| formula | symmetry | method | result | expt. |
|---|---|---|---|---|
| Ag2F8RhSr | #10 | r²SCAN | average Bader volume of Ag 17.8 Å^3; average Bader volume of Sr 16.9 Å^3; average Bader volume of Rh 11.4 Å^3; average Bader volume of F 13.2 Å^3 | - |
| LaMg2VN4 | Pmn21 | r²SCAN | C44 40.1 GPa; C55 60.5 GPa; C66 56.1 GPa | - |
| Sr2Zn3Ga5 | P-4m2 | r²SCAN | lightness (L*) 81; color coordinate a* 1; b* value 1; C*_ab 2 | - |
| CoF6Tl2 | #12 | HSE | calculated minimum direct band gap 0.94 eV | - |
| MgPd14Al | P4/mmm | r²SCAN | average interband ε₂ between 800 and 2500 nm 51 | - |
| Ba2NbO6Pu | #12 | r2SCAN+U | volume 16 Å3/atom | - |
| BiCl6Na3 | #5 | r2SCAN shifted to the HSE06 gap + spin-orbit coupling | static refractive index n(0) 1.82; electronic part of the relative permittivity (ε_el) 3.32; index of refraction n for 589 nm light 1.89; long-wavelength birefringence 0.032; birefringence at 589 nm 0.035; Abbe number 16 | - |
| AlS6Y3 | #36 | r2SCAN shifted to the HSE06 gap | static refractive index n(0) 2.36; electronic part of the relative permittivity (ε_el) 5.58; index of refraction n for 589 nm light 2.48; long-wavelength birefringence 0.045; birefringence at 589 nm 0.056; Abbe number 16 | - |
| ordered In0.5Al0.5N | #122 | GW (G0W0@r2SCAN) | calculated electronic band gap 2.8 eV | In0.5Al0.5N (alloy, wurtzite, P63mc): optical gap 2.56 eV (film, sputtered on sapphire, degenerate n-type 10^20-10^21 cm-3, Burstein-Moss shifted) |
| CrH6KLi2 | #58 | r²SCAN | electron m* (∥ c) 2.2 m_e; electron effective mass along the a axis 2.5 m_e; conduction-band effective mass along b 9.6 m_e | - |
| Ir2Mg2Ti | #65 | r²SCAN | ΔH_f -0.6 eV/atom | - |
| CaNi8Sn4Sr | #97 | r²SCAN | EFG V_zz (Sr) 10.9 ×10²¹ V/m²; asymmetry parameter of the electric field gradient at Sr 0.00; absolute value of the nuclear quadrupole coupling constant of strontium 80.3 MHz; max. NQR freq. (Sr) 13.4 MHz; EFG V_zz (Ca) 4.93 ×10²¹ V/m²; asymmetry parameter of the electric field gradient at Ca 0.00 | - |